Calculated properties

Within HSE06 on r2SCAN geometries, an In atom (bonded to 5 O; 3.95 Å from the defect) at an O vacancy holding one H (charge -1; as H on metal; the missing O was bonded to 1 In, 1 Ga and 1 Zn; nearest metals Zn at 2.0 Å, In at 2.1 Å, Ga at 2.2 Å, Ga at 2.6 Å and Ga at 2.9 Å) in non-crystalline InGaZnO4 (remark: such values missed their lab check, which had only other elements; a learned potential made the glass; it may ionize in a larger cell; metals trap two of the electrons, and in HSE06 such forms are almost never as stable as charge +1) is found to have a nuclear quadrupole interaction constant C_Q(¹¹⁵In) of -185 MHz.